| crystal | case | theory | remark | E_seg,min (bulk interstitial reference in NiSi, negative = bound) [eV] |
|---|---|---|---|---|
| (101) twin boundary of MnP-structure NiSi doped with B on an interstitial site | areal solute density 1/1.01 nm⁻² | RPBE | not checked against measurements | -1.91 |